Within HSE06+D3(BJ), tantalum(IV) fluoride [I4/mmm] (-3% biaxial strain in the (001) plane, other dimensions held) (remark: without LO-TO splitting) is found to have a highest Γ-point phonon frequency of 660 cm⁻¹. Heusler TiRu2Ga [Fm-3m] was studied in DFT (PBEsol) (remark: without LO-TO splitting), where its highest Γ-point phonon frequency equals 224 cm⁻¹.